First-principles data

Formula	Symmetry	Functional	Result
MnVF4	Cmmm	DFT (r2SCAN)	largest atom-resolved magnetic moment 4.23 Bohr magnetons; saturation magnetic polarisation J_s 0.31 T; min(E_non-FM) − E_FM -17 meV per magnetic atom
HgRu2O6	P-31m	DFT (r2SCAN)	ΔH_f -0.89 eV per atom